Computed values

Calculations on NbZrN$_{2}$ (P4/mmm, no. 123) with SevenNet-0 (machine-learned potential) (remark: without LO-TO splitting) yield a highest optical phonon frequency at Γ of 367 cm-1. Calculations on Sn$_{2}$AgHf (P4/mmm, no. 123) with PET-OMAD-S (machine-learned potential) (remark: without LO-TO splitting) yield a highest optical phonon frequency at Γ of 165 cm-1. Calculations on HfTiGe2O8 (I-4) (at 8 GPa) with PBEsol (remark: without LO-TO splitting) yield a highest optical phonon frequency at Γ of 809 cm-1. Calculations on Mo$_{2}$GeSi$_{3}$ (Cm, no. 8) with PBEsol (remark: without LO-TO splitting) yield a highest optical phonon frequency at Γ of 415 cm-1.